{"compound": "4H-silicon carbide", "system": "point defect Co_{i}, 4H polytype, charge +1, spin 1, about C3v symmetry, nucleus: Si with 4 C at 1.87 to 1.88 Å, 3.96 Å from the atom with the most spin, mean of 3 alike", "method": "PBEsol on HSE06 geometries", "Voronoi atomic spin population ρ [electrons]": 0.019}
{"compound": "monoclinic hafnium oxide", "system": "Ti_{Hf}–V_{O} pair, charge -2, spin 1, on the O site with 4 Hf at a mean 2.20 Å, about C1 symmetry, nucleus: Hf with 7 O at 2.07 to 2.26 Å, 3.39 Å from the atom with the most spin", "method": "r2SCAN on HSE06 geometries", "Voronoi atomic spin population ρ [electrons]": 0.017}
{"compound": "silicon-I", "system": "Ga_{Si}–Fe_{i} pair, charge +1, spin 2, about Cs symmetry, nucleus: Si with 4 Si at 2.36 to 2.40 Å and 1 Fe at 2.89 Å, 2.89 Å from the atom with the most spin, mean of 2 alike", "method": "DD-PBE0 on HSE06 geometries", "Voronoi atomic spin population ρ [electrons]": 0.006}
{"compound": "alpha-quartz silica", "system": "F_{O}–F_{i} pair, charge -1, spin 1/2, about C1 symmetry, nucleus: F with 1 Si at 1.67 Å, part of the defect, 2.8 Å from the atom with the most spin", "method": "PBEsol on HSE06 geometries", "remark": "this charge is never the stable one", "Voronoi atomic spin population ρ [electrons]": 0.062}
{"compound": "β-silicon nitride", "space_group": "#176", "system": "point defect Ti_{i}, charge 0, spin 1, about Ci symmetry, nucleus: Si with 4 N at 1.73 to 1.74 Å, 3.47 Å from the atom with the most spin, mean of 2 alike, the higher in isotropic coupling's size of 2 such", "method": "r2SCAN on HSE06 geometries", "remark": "this charge is never the stable one", "Voronoi atomic spin population ρ [electrons]": 0.009}